Calculated properties

Compound & System & Functional & Remark & Result \\
\hline
α-cristobalite SiO2(101) with 4.9 single silanols per nm² & reaction O-GeCl3* + H2O → O-GeCl2(OH)* + HCl (co-reactant's ligand exchange; following O-H* + GeCl4 → O-GeCl3* + HCl; the grafted Ge is bonded to one O of the surface), 1.63 nm² cell & transition-state theory on RPBE//r2SCAN+rVV10 & r2SCAN+rVV10 missed its lab check on barriers & log10 of the reaction rate per free site (s⁻¹) from the gas phase at 1 Torr and 100 °C -9.5; log10 of the reaction rate per free site (s⁻¹) from the gas phase at 1 Torr and 200 °C -7.5; log10 of the reaction rate per free site (s⁻¹) from the gas phase at 1 Torr and 300 °C -6.2; log10 of the reaction rate per free site (s⁻¹) from the gas phase at 1 Torr and 400 °C -5.2; log_10 k(100 °C) for barrier crossing by the adsorbed reactant (k in s⁻¹) -3.1; log_10 k(200 °C) for barrier crossing by the adsorbed reactant (k in s⁻¹) -0.2 \\
(0001) face of β-Si$_{3}$N$_{4}$ bearing 6.0 NH$_{2}$ and 6.0 NH per 100 Å² & reaction N-Ta(NH2)2(NMe2)2* + NH3 → N-Ta(NH2)3(NMe2)* + HNMe2 (co-reactant's ligand exchange; following N-H* + Ta(NMe2)5 → N-Ta(NMe2)4* + HNMe2 and then N-Ta(NMe2)4* + NH3 → N-Ta(NH2)(NMe2)3* + HNMe2 and then N-Ta(NH2)(NMe2)3* + NH3 → N-Ta(NH2)2(NMe2)2* + HNMe2; the grafted Ta is bonded to one NH of the surface), 1.50 nm² surface cell & transition-state theory on HSE06-D3(BJ)//r2SCAN+rVV10 & r2SCAN+rVV10 missed its lab check on barriers & log10 of the reaction rate per free site (s⁻¹) from the gas phase at 1 Torr and 100 °C -4.1; log10 of the reaction rate per free site (s⁻¹) from the gas phase at 1 Torr and 200 °C -2.8; log10 of the reaction rate per free site (s⁻¹) from the gas phase at 1 Torr and 300 °C -2.0; log10 of the reaction rate per free site (s⁻¹) from the gas phase at 1 Torr and 400 °C -1.3; log_10 k(100 °C) for barrier crossing by the adsorbed reactant (k in s⁻¹) 0.7; log_10 k(200 °C) for barrier crossing by the adsorbed reactant (k in s⁻¹) 2.9 \\
(110) surface of silicon with every outermost atom terminated by a single hydrogen atom & etch step Br2(g) → Br (held as an anion, near the surface but with no covalent bond to it) + Br (on the site's own Si and its neighbour Si), with the surface's Si-Si (the named bond) parted (the first reaction of Br2 near the Si-Si chain bond of (*Si)(*SiH)SiBr2; once the site has reacted with 1 HBr), 1.25 nm² supercell & transition-state theory on rev-vdW-DF2//r2SCAN+rVV10 & r2SCAN+rVV10 missed its lab check on barriers; another bond may react more easily & log10 of the reaction rate per free site in s⁻¹ from the gas phase at 1 Torr and 25 °C 0.8; log10 of the reaction rate per free site in s⁻¹ from the gas phase at 1 Torr and 250 °C 1.4; log10 of the reaction rate per free site in s⁻¹ from the gas phase at 1 Torr and 600 °C 1.8; log10 of the forward rate constant (s⁻¹) at 25 °C, starting from the adsorbed reactant 4.5; log10 of the forward rate constant (s⁻¹) at 250 °C, starting from the adsorbed reactant 7.9; log10 of the forward rate constant (s⁻¹) at 600 °C, starting from the adsorbed reactant 9.7 \\